Computed values

a-InGaZnO4, Zn atom (bonded to 5 O; 2.93 Å from the defect) at an O vacancy holding one H (charge -1; as H on metal; the missing O was bonded to 2 In and 1 Zn; nearest metals In at 2.0 Å, In at 2.1 Å, Zn at 2.4 Å, Ga at 2.8 Å and Ga at 2.9 Å); DFT (r2SCAN) (remark: not checked against measurements; a learned potential made the glass; metals trap two of the electrons, and in HSE06 such forms are almost never as stable as charge +1; without the cell's charged background, about 0.2 eV higher per unit of positive charge; with the core hole its sign may differ); initial-state Zn 1s binding-energy shift (relative to its element's mean in the defect-free film) -0.26 eV; initial-state Zn 1s binding-energy shift (relative to the same atom without the defect) -0.02 eV
amorphous In-Ga-Zn oxide (In:Ga:Zn = 1:1:4), Zn atom (bonded to 4 O; 2.73 Å from the defect) at interstitial H (charge -1; as H on metal; nearest metals In at 1.8 Å, Ga at 2.4 Å, Zn at 2.6 Å, Zn at 2.7 Å and Ga at 3.3 Å); DFT (r2SCAN) (remark: not checked against measurements; a learned potential made the glass; usually not the lowest form at this charge; without the cell's charged background, about 0.2 eV higher per unit of positive charge; with the core hole its sign may differ); initial-state Zn 1s binding-energy shift (relative to its element's mean in the defect-free film) -0.08 eV; initial-state Zn 1s binding-energy shift (relative to the same atom without the defect) -0.04 eV